{"formula": "MgMo2S4", "sg": "P-1, no. 2", "xc": "HSE06", "computed electronic band gap [eV]": 1.24}
{"formula": "WAlGe", "sg": "P3212, no. 153", "xc": "PBEsol", "slope of wavenumber versus pressure for the highest mode at the Brillouin zone centre [cm⁻¹ per GPa]": 2.89, "mode Grüneisen parameter of the highest-frequency zone-center phonon": 1.45, "pressure derivative of the highest Raman-active phonon frequency [cm⁻¹ per GPa]": 2.89, "lowest mode Grüneisen parameter among Γ-point phonons above 50 cm⁻¹": 0.69, "bulk modulus under hydrostatic pressure [GPa]": 187, "highest zone-centre vibrational wavenumber excluding the longitudinal-optical (LO) shift [cm-1]": 374}
{"formula": "magnesium metasilicate ilmenite", "xc": "r²SCAN", "ρ_calc [g/cm3]": 3.80, "energy relative to competing phases [meV per atom]": 109, "cohesive energy (E_coh) [eV/atom]": 5.94, "measured": "density = 3.8 g/cm³ (ilmenite, 298 K)"}
{"formula": "MgSc2O4", "sg": "I-42d, no. 122", "case": "spin-restricted", "xc": "r2SCAN+U", "average volume per atom [Å^3/atom]": 11.2}
{"formula": "bcc SF6", "sg": "Im-3m", "xc": "rev-vdW-DF2", "ρ_calc [g/cm3]": 2.41, "energy relative to competing phases [meV per atom]": 6, "measured": "SF6 (phase not stated): density = 2.863 g/cm³ (77.95 K)"}
{"formula": "NaMn2FeO6", "sg": "C2/m", "case": "temperature: 300", "xc": "Boltzmann equation in r2SCAN+U", "remark": "without scattering by spins", "average lattice thermal conductivity at 300 K from the Boltzmann transport equation with r2SCAN+U [W m-1 K-1]": 8.99, "lattice thermal conductivity along the least conductive direction at 300 K (r2SCAN+U) [W m-1 K-1]": 1.40, "r2SCAN+U anisotropy ratio (max/min) of the lattice thermal conductivity at 300 K": 9.2}
{"formula": "monoclinic dimagnesium diborate", "xc": "r²SCAN", "computed electronic band gap [eV]": 6.12}
{"formula": "Mg3AsP", "sg": "P3m1, no. 156", "xc": "r2SCAN+rVV10", "average volume per atom [Å^3/atom]": 20.1}
{"formula": "Y2MoO6", "sg": "Ccce, no. 68", "xc": "HSE06", "ΔEf [eV/atom]": -3.00}
{"formula": "BaCaCd2Sn2P4", "sg": "R3m, no. 160", "xc": "r²SCAN", "ΔEf [eV/atom]": -0.64}
{"formula": "zinc-blende manganous sulfide", "xc": "r2SCAN with the gap of HSE06, with independent particles", "thin-film extinction coefficient (k) at λ = 193 nm": 0.72, "n (film, λ = 193 nm)": 1.99}
{"formula": "cesium vanadium trioxide (CsVO3)", "sg": "Pbcm, no. 57", "case": "(120) face", "xc": "r²SCAN", "surface energy γ [J/m²]": 0.22}
{"formula": "HfTe", "sg": "P-6m2, no. 187", "xc": "r2SCAN+rVV10", "negative of the ratio of the real to the imaginary part of the permittivity at 350 nm": 0.00, "R(350 nm) [%]": 37, "ΔR between polarizations at 350 nm [points]": 5}
{"formula": "Zn2FeF6", "sg": "C2/m, no. 12", "xc": "r2SCAN+U, from the elastic constants", "vL (polycrystal) [km s⁻¹]": 4.37, "shear-wave speed in the polycrystal [km s⁻¹]": 2.17, "elastic Debye temperature [K]": 297}
{"formula": "YScSbSe", "sg": "R3m, no. 160", "xc": "r²SCAN", "net spin moment [μB/atom]": 0.00}
{"formula": "Ta3V2Ir5Ge5", "sg": "I-4m2, no. 119", "xc": "r²SCAN", "modulus of elasticity in shear [GPa]": 80, "E-modulus [GPa]": 214}
{"formula": "Mg3Ti5N8", "sg": "R-3m, no. 166", "xc": "r²SCAN", "bulk modulus K [GPa]": 241}
{"formula": "MoTc6Ge", "sg": "P-6m2, no. 187", "xc": "r²SCAN", "net spin moment [μB/atom]": 0.00}
{"formula": "BiCuTe2", "sg": "R3m, no. 160", "case": "temperature: 300, bands: hse06, doping: 20", "xc": "Boltzmann transport in two models of scattering (r2SCAN's bands fitted to HSE06's, with spin-orbit coupling)", "dual-sign Seebeck coefficient at 300 K [uV/K]": 0.0}
{"formula": "Li2Ru12Rh3Pd3", "sg": "P-6m2, no. 187", "xc": "r²SCAN", "average volume per atom [Å^3/atom]": 13.6}
{"formula": "NaAcS2", "sg": "I41/amd", "case": "(100) surface", "xc": "r2SCAN+rVV10", "surface energy γ [J/m²]": 0.54}
{"formula": "Na3Al3W2O12", "sg": "Ia-3d, no. 230", "xc": "r²SCAN", "ρ_calc [g/cm3]": 5.15, "energy relative to competing phases [meV per atom]": 41, "cohesive energy (E_coh) [eV/atom]": 5.86}
{"formula": "TlSr6Ag3Te14", "sg": "P63/mcm, no. 193", "xc": "r2SCAN+rVV10", "average volume per atom [Å^3/atom]": 32.1}
{"formula": "Cu4Se3", "sg": "R-3m, no. 166", "case": "(0001) face", "xc": "r2SCAN+rVV10", "surface energy γ [J/m²]": 0.18}
{"formula": "CuIn2PS2", "sg": "I-4m2, no. 119", "case": "temperature: 300", "xc": "Boltzmann equation in PET-MAD, on a structure that the potential relaxed and DFT didn't", "average κL at 300 K (MLIP, BTE) [W m-1 K-1]": 7.91, "largest eigenvalue of the κl tensor at 300 K (MLIP + BTE) [W m-1 K-1]": 8.71, "lowest directional lattice thermal conductivity at 300 K from the Boltzmann transport equation with a machine-learning interatomic potential [W m-1 K-1]": 6.33, "ratio of maximum to minimum directional lattice thermal conductivity at 300 K from the Boltzmann transport equation with a machine learning interatomic potential": 1.38, "mean lattice contribution to the thermal conductivity at 300 K with all elements monoisotopic (Boltzmann equation, machine-learnt potential) [W m-1 K-1]": 7.94, "MLIP-predicted mean relative line width of the phonon modes at 300 K from the Peierls-Boltzmann equation [%]": 1.95}
{"formula": "ordered Hf0.875Ti0.125O2", "sg": "F-43m, no. 216", "xc": "PBEsol", "average volume per atom [Å^3/atom]": 10.8}
{"formula": "LiLuSn", "sg": "F-43m, no. 216", "xc": "r²SCAN", "average volume per atom [Å^3/atom]": 27.2}
{"formula": "TcIrSi3", "sg": "Pbcn, no. 60", "case": "temperature: 300", "xc": "r²SCAN", "relative weight of four-phonon processes in the scattering of heat-conducting phonons at 300 K (r2SCAN Boltzmann transport) [%]": 11.0, "thermal-conductivity-weighted median phonon mean free path at 300 K from r2SCAN BTE calculations [nm]": 49.8}
{"formula": "full-Heusler Fe2VAl", "case": "(110) face, spin-restricted", "xc": "r²SCAN", "surface energy γ [J/m²]": 3.30}
{"formula": "Li2GeSe3", "sg": "Imm2", "case": "bands: hse06, direction: fastest, kelvin: 300, field: 100, length: 50, deformation: 0.5", "xc": "ensemble Monte Carlo (on r2SCAN's valleys corrected by HSE06, with an input set by hand)", "remark": "with an input chosen by hand, with couplings borrowed from higher states", "electron drift velocity at 100 kV/cm [10⁷ cm/s]": 1.63, "average carrier energy for electrons under a 100 kV/cm applied field [eV]": 0.214, "average electron velocity over the first 50 nm at 100 kV/cm [10⁷ cm/s]": 1.48, "electron mobility parallel to the electric field (Monte Carlo) [cm²/(V s)]": 230}
{"formula": "Os3O8", "sg": "Cmmm, no. 65", "case": "gap: HSE06, wavelength: 365, period: 100, width: 30, height: 150", "xc": "r2SCAN, with independent particles", "n (film, λ = 365 nm)": 2.01, "thin-film extinction coefficient (k) at λ = 365 nm": 1.27}
{"formula": "Cs3Na3Be3(BO3)4", "sg": "R3m, no. 160", "xc": "PBEsol", "largest e33 over all crystal orientations [C/m2]": 0.23, "highest longitudinal piezoelectric charge constant [pC/N]": 5.8, "largest g33 over all crystal orientations [mV m/N]": 86.5, "largest shear piezoelectric strain constant [pC/N]": 12.3, "max. k_t² [%]": 0.7, "minimum principal piezoelectric strain coefficient for a field along the polar axis [pC/N]": 0.3}